Calculated properties

Ga2VBr2Cl6 [P-3] by HSE06 → largest magnitude of the magnetisation integrated over one V-centred atomic sphere 2.50 μB
Fr2NiCl4 [I4/mmm] by HSE06 → largest magnitude of the magnetisation integrated over one Ni-centred atomic sphere 1.69 μB
Li2CrV3O8 [C2/c] by HSE06 → largest magnitude of the magnetisation integrated over one Cr-centred atomic sphere 2.42 μB, largest magnitude of the magnetisation integrated over one V-centred atomic sphere 1.42 μB
CoIrAsO6 [P-31c] by HSE06 → largest magnitude of the magnetisation integrated over one Co-centred atomic sphere 2.62 μB, largest magnitude of the magnetisation integrated over one Ir-centred atomic sphere 0.84 μB
BaRuO4Cl [P-1] by HSE06 → largest magnitude of the magnetisation integrated over one Ru-centred atomic sphere 0.38 μB, largest magnitude of the magnetisation integrated over one O-centred atomic sphere 0.15 μB
K2PbUBr8 [P2/m] by HSE06 → largest magnitude of the magnetisation integrated over one U-centred atomic sphere 1.94 μB
AcAg2O4 [C2/c] by HSE06 → largest magnitude of the magnetisation integrated over one Ag-centred atomic sphere 0.46 μB, largest magnitude of the magnetisation integrated over one O-centred atomic sphere 0.13 μB
TbBiNi2O6 [R3] by HSE06 (remark: 4f moments left out) → largest magnitude of the magnetisation integrated over one Ni-centred atomic sphere 1.69 μB
Ho5Ir2O12 [C2/m] by HSE06 (remark: 4f moments left out) → largest magnitude of the magnetisation integrated over one Ir-centred atomic sphere 0.69 μB, largest magnitude of the magnetisation integrated over one O-centred atomic sphere 0.15 μB
Pr2CoTiO6 [P21/c] by HSE06 (remark: 4f moments left out) → largest magnitude of the magnetisation integrated over one Co-centred atomic sphere 2.62 μB
NaFeP2O7 [P21/c] by HSE06 → largest magnitude of the magnetisation integrated over one Fe-centred atomic sphere 4.09 μB
BaGa2UBr8 [P2/m] by HSE06 → largest magnitude of the magnetisation integrated over one U-centred atomic sphere 1.94 μB